Crystal  System  Theory  Remark  Stable defect charge at EF − EV = 0, with EV that of Ge [e]  q(EF = EC), Ge [e]
interstitial H near the interface of Al2O3 on Ge(001)  6.8 Å into the Ge from interface 2, the lower (001) face of Ge against Al2O3, bonded to 2 Ge at charge +1, bonded to 1 Ge at charge -1  TASK  one site in one model; shallow levels aren't counted  1  -1